First-principles data

Calculations on an ordered monolayer of the thiol C12H10S (R-SH → RS* + ½ H2, R = biphenyl-4-yl) on bare Pt(111) surface (4.28 molecules per nm², 2 per cell) with rev-vdW-DF2 (remark: not checked against measurements) yield a grafting energy per molecule from the vapour onto the ungrafted surface (favourable when negative) of -2.00 eV, an energy change per unit area on reaction of the gas with the uncoated surface (negative if energy is released) of -8.6 eV/nm² and a bare-substrate work function of 5.99 eV.